A surface C atom (bonded to 3 H; 1.3 Å below the adsorbate-free surface's top heavy atom) beside reacted atomic Cl (bonded to the surface, from which CH3 came loose) on a-SiO2 (4.1 Si-CH3/nm²) (coverage 0.69 per nm²) was studied in r²SCAN+rVV10 (remark: one small patch, and a learned potential made the glass; other products may be lower), where its bond length C-H equals 1.08 Å.

dissociative electron capture by gaseous ZrOCl to give ZrCl⁻ and atomic oxygen was studied in PBE0-D3(BJ)//ωB97X-D3(BJ) (remark: not checked against measurements), where its thermochemical threshold energy at 0 K equals 6.69 eV.

Within rev-vdW-DF2, the reaction RuO3* → RuO2* + O* on Ru(0001) precovered with 15.7 Si per nm² (1.02 nm² cell) (remark: this method missed its lab check on clean surfaces' barriers; the surface itself rearranges; an adsorbed state may be short-lived; the barrier may be far too high, as the path may not begin at the reactant's lowest pose; the layer is metastable; only an estimate, as no saddle converged) is found to have an activation barrier from the adsorbed reactant of 0.42 eV.

Arsenic substituting for hafnium (As_Hf) in monoclinic hafnium oxide (charge 0, spin 1/2, about C1 symmetry, nucleus: O with 3 Hf at 2.12 to 2.19 Å, 2.46 Å from the atom with the most spin) was studied in PBEsol on HSE06 geometries (remark: this charge is never the stable one), where its isotropic ¹⁷O hyperfine coupling a equals -46.3 MHz, its axial ¹⁷O hyperfine coupling b (A∥ = a + 2b) equals -19.6 MHz, its quadrupole coupling eQVzz/h of ¹⁷O equals -1.85 MHz and its net spin on the atom (in its Voronoi cell) equals 0.131 electrons.

an extra Mg atom in amorphous MgSiO3 (charge 0, mean over cells' lowest sites) was studied in r2SCAN meta-GGA (remark: not checked against measurements; a learned potential made the glass), where its solution energy (against bulk Mg) equals -0.39 eV and its solution energy (against a free Mg atom) equals -2.10 eV.

Within rev-vdW-DF2, the reaction Ta(CH3)3Cl2* + AlH(CH3)2* → Ta(CH3)3Cl* + AlH(CH3)2Cl* on Al-terminated Al3Ta(110) (remark: this method puts whole depositions too far uphill; an adsorbed state has a lower form, perhaps behind a barrier) is found to have a reaction energy (each species adsorbed separately) of -1.64 eV.

An O atom (neighbours Ga at 1.84 Å (which has 3 O), In at 2.12 Å (4 O), In at 2.23 Å (6 O); 3.05 Å from the defect) at an O vacancy (charge +1; the missing O was bonded to 2 In, 1 Ga and 1 Zn; nearest metals Ga at 1.8 Å, Zn at 1.9 Å, In at 2.7 Å, In at 2.7 Å and Zn at 3.3 Å) in a-In–Ga–Zn–O with cation ratio In:Ga:Zn = 2:1:2 was studied in HSE06 on r²SCAN geometries (remark: not checked against measurements; a learned potential made the glass; this form is never the stable one in HSE06), where its isotropic ¹⁷O hyperfine coupling equals -40.6 MHz, its principal ¹⁷O hyperfine value (smallest in size) equals -29.2 MHz, its principal ¹⁷O hyperfine value (middle in size) equals -29.4 MHz and its principal ¹⁷O hyperfine value (largest in size) equals -63.1 MHz.

the reaction HCN* → CN* + H* on tetragonal WSi2(112) was studied in non-spin-polarized r²SCAN+rVV10//rev-vdW-DF2 (remark: the same calculation in rev-vdW-DF2 missed its lab check; these minima needn't be the lowest), where its forward barrier from the local minimum just before the transition state equals 0.795 eV and its reverse barrier from the local minimum just after the transition state equals 1.218 eV.

the breaking of the germanium-hydrogen bond in Ge(SiH3)3-H (a molecular model of SiGe) by the F⁻ ion in water (3 further explicit waters, etchant at 1 mol/L, direct path with no adduct) was studied in ωB97M-V/SMD//B3LYP-D4 (remark: this method missed its lab check; a lower path may exist; ωB97M-V's barriers for Ge and SiGe are far above those from measured etch rates), where its gas-phase electronic part of the Gibbs energy barrier at 25 °C equals 69.1 kJ/mol, its continuum solvation part of the Gibbs energy barrier at 25 °C equals 61.2 kJ/mol, its zero-point part of the Gibbs energy barrier at 25 °C equals -6.8 kJ/mol, its thermal enthalpy part of the Gibbs energy barrier at 25 °C equals -1.9 kJ/mol and its entropic (-TΔS) part of the Gibbs energy barrier at 25 °C equals 60.3 kJ/mol.

Within harmonic transition-state theory on optB88-vdW//rev-vdW-DF2, the reaction Mo((CH3)3CN)2(N(CH3)2)2* → Mo((CH3)3CN)(N(CH3)2)2* + (CH3)3CN* on Mo(321) (remark: the same calculation in rev-vdW-DF2 missed its lab check on barriers; no saddle was found on the path) is found to have a log10 of the forward rate constant in s⁻¹ (200 °C) of 9.4, a log10 of the forward rate constant in s⁻¹ (300 °C) of 10.0, a log10 of the forward rate constant in s⁻¹ (400 °C) of 10.4, a log10 of the backward rate constant in s⁻¹ (300 °C, per site at unit coverages) of -8.8 and a log10 of the reaction probability per collision from the gas (300 °C) of 0.0.

An O atom (bonded to 2 Ga and 1 Zn; 2.86 Å from the defect) at an O vacancy (charge 0; the missing O was bonded to 1 In, 1 Ga and 2 Zn; nearest metals Ga at 1.6 Å, Zn at 1.9 Å, Zn at 2.5 Å, In at 2.5 Å and Ga at 3.5 Å) in amorphous InGaZnO4 (cooled at 3 K/ps) was studied in r2SCAN meta-GGA (remark: such values missed their lab check; a learned potential made the glass), where its quadrupole coupling C_Q of ¹⁷O equals 4.16 MHz and its field-gradient asymmetry η equals 0.45.

gaseous SeCl(SMe)⁻ (doublet, anion of: chloro(methanethiolato)selenium) was studied in ωB97X-D3(BJ), where its Se-Cl distance equals 2.869 Å, its Se-S distance equals 2.146 Å and its Cl-Se-S angle equals 94 degrees.